DFT results

A neutral strontium vacancy defect (v_Sr) (site 2 of 2) in Sr₂RhZn in R3m, no. 160 (28-atom cell) was studied in PBEsol, where its density of states within about 0.4 eV of the Fermi level equals 0.585 states/eV per atom.
Within r²SCAN, Pb substituting for In in InAu2Bi in Pmmn (1 in 8) is found to have a density of states within about 0.4 eV of the Fermi level of 0.376 states/eV per atom.
Within PBEsol, a neutral tin vacancy defect (v_Sn) (site 6 of 6) in ordered Sn₀.₃₇₅Ge₀.₅₆₂₅Si₀.₀₆₂₅ in Cm, no. 8 (32-atom cell) (remark: doubtful: it relaxed to a cell whose proportions differ from the given one's by over 8%) is found to have a density of states within about 0.4 eV of the Fermi level of 0.237 states/eV per atom.
Within AM05, La substituting for Sr in SrPt2Zn3 in P6/mmm (1 in 6) is found to have a density of states within about 0.4 eV of the Fermi level of 0.386 states/eV per atom.
Within r2SCAN+rVV10, Sr₂LaO₃ in C2/m, no. 12 is found to have a density of states within about 0.4 eV of the Fermi level of 0.261 states/eV per atom.
Within HSE06, Bi5Se8 in F-43m (remark: doubtful: the average over energy may be far from the value at the Fermi level itself, and can even change the other way) is found to have a density of states within about 0.4 eV of the Fermi level of 0.225 states/eV per atom.
VCoGe in Pnma was studied in r2SCAN+rVV10, where its density of states within about 0.4 eV of the Fermi level equals 0.764 states/eV per atom.
Zn₄In₄GaGe₃ in P1, no. 1 was studied in PBEsol, where its density of states within about 0.4 eV of the Fermi level equals 0.353 states/eV per atom and its energy of mixing from ZnInGa and ZnInGe in the C2/m structure equals -2.398 meV/atom.
A carbon-for-nitrogen substitution (C_N) (next to 1 Ga and 3 In) in InGaNAs in Cm, no. 8 (1 in 8) was studied in PBEsol, where its density of states within about 0.4 eV of the Fermi level equals 0.190 states/eV per atom.
Ruddlesden-Popper Sr3Fe2O6 in I4/mmm was studied in r2SCAN+rVV10 (remark: not the ground state), where its density of states within about 0.4 eV of the Fermi level equals 0.167 states/eV per atom, its spin polarisation near the Fermi level equals -50.65 % and its largest spin moment on one atom equals 3.718 μB.
A nickel-for-zinc substitution (Ni_Zn) (8-fold site) in Ca₅Zn₃ in Fmmm, no. 69 (1 in 12) was studied in HSE06, where its density of states within about 0.4 eV of the Fermi level equals 0.641 states/eV per atom.
Ga substituting for B in BaIr2BP in I4mm (1 in 5) was studied in vdW-DF-C09, where its density of states within about 0.4 eV of the Fermi level equals 0.283 states/eV per atom.
Within PBEsol, Y₂Cu₃GaGe₄ in C222, no. 21 is found to have a density of states within about 0.4 eV of the Fermi level of 0.224 states/eV per atom.
Within HSE06, a zinc-for-nickel substitution (Zn_Ni) in TiNiGe in P6̄2m, no. 189 (16.7% Zn) (remark: doubtful: the average over energy may be far from the value at the Fermi level itself, and can even change the other way) is found to have a density of states within about 0.4 eV of the Fermi level of 0.384 states/eV per atom.
Within r2SCAN+SOC, a lithium-for-magnesium substitution (Li_Mg) in BaMg₂Si₂ in I4/mmm, no. 139 (1 in 10) is found to have a density of states within about 0.4 eV of the Fermi level of 0.208 states/eV per atom.
Within PBEsol, the neutral lead self-interstitial (Pbᵢ) in Pt₅PbSi in P4/mmm, no. 123 (28-atom cell) is found to have a density of states within about 0.4 eV of the Fermi level of 0.360 states/eV per atom.